Simulation summary

## Pd4SeS3 (P-1)
PET-MAD-S 1.6 (machine-learned potential) results
bulk modulus: 122 GPa

## Nb₆MoMn (Cmmm)
SevenNet-0 (machine-learned potential) results
bulk modulus: 196 GPa

## Zr₃SiN (Cmcm)
PET-MAD-S 1.6 (machine-learned potential) results
bulk modulus: 140 GPa

## ordered Na₀.₅Li₀.₅O (P6₃/mmc)
GGA-PBEsol results
bulk modulus: 64 GPa